Simulation summary

Ba<sub>2</sub>PmSbO<sub>6</sub> (Fm-3m, #225) by r²SCAN (remark: 4f levels left out) => energy above hull 0.0 meV/atom, density 6.73 g/cm³, formation energy with spin-orbit coupling -2.869 eV/atom
La<sub>2</sub>RhPdAs<sub>2</sub>O<sub>2</sub> (P-4m2, #115) by r²SCAN => electrons per atom (filled shells, O 2p) 4.7, band centre from the Fermi level (filled shells, O 2p) -4.25 eV
BaLaCuTeSe<sub>2</sub> (Pnma, #62) by r2SCAN+rVV10 => energy above hull 26 meV/atom, cohesive energy 4.82 eV/atom, density 6.20 g/cm³, formation energy with spin-orbit coupling -1.734 eV/atom
ZrPd<sub>9</sub>Sn<sub>2</sub> (P4/mmm, #123) by r²SCAN => bulk modulus 172 GPa
Y10Al3Sb3 (P-62m) by r²SCAN => net moment 0.1 μB per atom
Nd2AuP3 (Pnma) by r²SCAN => elastic constant (C11) 139 GPa, elastic constant (C12) 55.5 GPa, elastic constant (C13) 69.5 GPa, elastic constant (C22) 153 GPa, elastic constant (C23) 40.7 GPa, elastic constant (C33) 103 GPa
L12 TaIr3 (Pm-3m) by r²SCAN => mean Bader basin volume (Ta) 11.1 Å³, mean Bader basin volume (Ir) 16.0 Å³
CeCoGa (C2/m, #12) by r²SCAN => elastic constant (C11) 117 GPa, elastic constant (C12) 61.4 GPa, elastic constant (C13) 58.4 GPa, elastic constant (C22) 164 GPa, elastic constant (C23) 54.7 GPa, elastic constant (C33) 209 GPa
Sc<sub>3</sub>Cu<sub>3</sub>Sb<sub>4</sub> (I-43d, #220), Mössbauer signal from 121Sb nuclei by r²SCAN => isomer shift against InSb (Sb) 1.05 mm/s, quadrupole coupling (Sb) 5.73 mm/s, field gradient Vzz (Sb) -13.1 ×10²¹ V/m², field gradient's asymmetry (Sb) 0.00
Co<sub>9</sub>FeO<sub>20</sub> (P-1, #2) by r2SCAN+U+rVV10 => energy above hull 220 meV/atom, density 5.02 g/cm³
Ca<sub>3</sub>Y<sub>4</sub>Se<sub>8</sub> (C2/m, #12) by r2SCAN+rVV10 => volume 26 Å³ per atom
Ti<sub>3</sub>Co<sub>2</sub>Ir (P4/mmm, #123) by r²SCAN => magnetisation 0.36 T, spin polarisation at Fermi level 67 %
Ca<sub>3</sub>Sn<sub>13</sub> (Amm2, #38) by r²SCAN => electrons per atom (filled shells, Sn 5s) 1.7, band centre from the Fermi level (filled shells, Sn 5s) -6.77 eV, electrons per atom (filled shells, Sn 5p) 2.6, band centre from the Fermi level (filled shells, Sn 5p) -2.99 eV
LiO<sub>2</sub> (Pbca, #61) by r²SCAN => mean electron mass 4.30 electron masses
HfTi<sub>2</sub>NiPd<sub>3</sub>As<sub>4</sub> (Pm, #6) by r²SCAN => energy of formation -0.8 eV per atom
ordered BaZr<sub>0.5</sub>Ti<sub>0.5</sub>N<sub>2</sub> (P4mm, #99) by HSE06 => computed band gap 1.9 eV
Y6AgSe4 (Cmcm) by HSE06 => computed band gap 0.0 eV
CaYPt (P-62m, #189) by r²SCAN => electrons per atom (filled shells, Y 4d) 2.2, band centre from the Fermi level (filled shells, Y 4d) -2.06 eV, electrons per atom (filled shells, Pt 5d) 9.2, band centre from the Fermi level (filled shells, Pt 5d) -3.36 eV
Ra(OH)Br·2H<sub>2</sub>O (P4/nmm, #129) by r2SCAN+rVV10 => nearest neighbours (O–H) 0.96 Å, nearest neighbours (Ra–O) 2.85 Å, nearest neighbours (Ra–Br) 3.46 Å
IrPtB (Fdd2, #43) by r²SCAN => states at the Fermi level 0.41 per eV per atom
Ca<sub>2</sub>LaSbO<sub>6</sub> (R-3, #148) by r²SCAN => electron density of states mass 0.59 m_e, effective density of conduction states at 300 K 1.1e+19 per cm³, distance to the next conduction band 0.60 eV, hole mass 3.9 m_e, hole density of states mass 8.0 m_e, effective density of valence states at 300 K 5.7e+20 per cm³
Rb<sub>3</sub>Li<sub>2</sub>CuF<sub>9</sub> (P-3m1, #164) by r²SCAN => energy of formation -2.5 eV per atom
BaAg<sub>2</sub>GeAs (I4mm, #107) by r²SCAN => bulk modulus 61 GPa
CoIrTe₄ (P2/m) by r2SCAN+rVV10 (remark: metallic, and in good metals electrons carry most of the heat) => bulk over shear modulus 2.36, longitudinal sound speed 3.15 km/s, transverse sound speed 1.64 km/s, mean sound speed 1.83 km/s, Debye temperature 191 K, minimum lattice thermal conductivity 0.44 W/(m K)